Simulation summary

crystal  space group  case  theory  remark  result  observed
monoclinic PoOBr$_{2}$  C2/m, no. 12  -  r²SCAN+rVV10  -  volume 28 Å³ per atom  -
Si: silicon with 1 Ga, 1 N and 2 H added, and 1 Si removed, structure 08e533  -  -  r²SCAN  -  E$_{rel}$ (start = 0) -0.35 eV  -
tetragonal Th$_{2}$CN (001) surface  I4$_{1}$/amd, no. 141  -  PBE  -  work function φ 1.9 eV  -
Ti2Sb  I4/mmm  -  r²SCAN  -  volume 19 Å³ per atom  -
tetragonal ThSiTe  P4/nmm, no. 129  -  r²SCAN  -  net magnetization 0.0 Bohr magnetons per atom  -
hexagonal Cu$_{4}$CsAs$_{2}$  P6$_{3}$/mmc, no. 194  -  r²SCAN+rVV10  -  D$_{calc}$ 6.68 g/cm³; E$_{compound}$ − E$_{competing}$ phases 9 meV per atom; cohesive energy (E$_{coh}$) 3.56 eV per atom; electronic DOS g(E$_{F}$) 0.28 per eV per atom  -
EuPt2Si2  P4/nmm  -  r²SCAN  -  D$_{calc}$ 11.16 g/cm³; E$_{compound}$ − E$_{competing}$ phases -64 meV per atom; cohesive energy (E$_{coh}$) 5.65 eV per atom; electronic DOS g(E$_{F}$) 0.66 per eV per atom  -
CuInSe$_{2}$:Cd (N_Cd = 10^20.7 cm⁻³, T$_{growth}$ = 650 °C, anion share = 1, Cu share = 0.75)  -  -  VASP (PBEsol)  a lower limit  log₁₀(solubility/cm⁻³) 21.50  -
monoclinic Ga$_{2}$ZnS$_{4}$  P2$_{1}$/m, no. 11  -  r²SCAN+rVV10  -  formation enthalpy -0.8 eV per atom  -
trigonal AlGaAsP  P3m1, no. 156  -  r²SCAN+rVV10  -  net magnetization 0.0 Bohr magnetons per atom  -
tetragonal Ni$_{4}$La$_{3}$B$_{4}$C$_{3}$  I4/mmm, no. 139  -  r²SCAN  -  computed energy gap 0.0 eV  -
orthorhombic W$_{2}$O$_{5}$Cl$_{2}$  Fmm2, no. 42  -  r²SCAN+D4  -  D$_{calc}$ 5.37 g/cm³; E$_{compound}$ − E$_{competing}$ phases 3 meV per atom  -
tetragonal W$_{2}$USi$_{2}$C  P4/mmm, no. 123  -  r²SCAN  -  D$_{calc}$ 12.02 g/cm³; E$_{compound}$ − E$_{competing}$ phases 25 meV per atom; cohesive energy (E$_{coh}$) 6.70 eV per atom; electronic DOS g(E$_{F}$) 0.59 per eV per atom  -
rhombohedral GaYF$_{6}$  R-3, no. 148  -  r²SCAN+rVV10  -  volume 14 Å³ per atom  -
ScSeCl  Pmmn  -  HSE06  -  computed energy gap 2.3 eV  -
tetragonal Sn$_{2}$Pt$_{2}$Cs (001) surface  I4/mmm, no. 139  -  PBE  -  surface energy γ 0.2 J m-2  -
monoclinic Bi$_{5}$VO$_{16}$As$_{2}$  P2, no. 3  -  r²SCAN+rVV10  -  volume 13 Å³ per atom  -
tetragonal Sr$_{2}$KBr$_{5}$  I4/mcm, no. 140  -  r²SCAN  -  D$_{calc}$ 3.93 g/cm³; E$_{compound}$ − E$_{competing}$ phases 36 meV per atom; cohesive energy (E$_{coh}$) 3.68 eV per atom  Sr2KBr5 (P21/c): density 3.98 g/cm³ (single crystal, Eu-doped)
BaCuGe  P63/mmc  (10-11) surface  r²SCAN+rVV10  -  surface energy γ 0.9 J m-2  -
tetragonal Cu$_{4}$HfLu  P4/mmm, no. 123  -  r²SCAN  the magnetic order is undecided  largest atomic magnetic moment 0.10 μ_B; saturation magnetic polarisation J$_{s}$ 0.03 T; magnitude of the spin polarisation P at the Fermi energy 20 %; lowest energy among non-FM spin configurations, referenced to FM 4 meV per magnetic atom  -
Co4Zn3Ge3  C222  -  r²SCAN  -  volume 13 Å³ per atom  -
MgTe:P (50% ZnTe, [P] = 10^18 cm⁻³, growth temperature 600 °C, anion share 0)  -  -  VASP (PBEsol)  -  acceptor level above the valence band maximum 0.126 eV  -
tetragonal Bi$_{2}$Al$_{10}$Mn$_{7}$  P4/nmm, no. 129  -  r²SCAN  -  D$_{calc}$ 5.69 g/cm³; cohesive energy (E$_{coh}$) 3.55 eV per atom; electronic DOS g(E$_{F}$) 0.392 per eV per atom  -
orthorhombic GaBe$_{4}$AsTe$_{4}$  Imm2, no. 44  -  r²SCAN+rVV10  -  formation enthalpy -0.4 eV per atom  -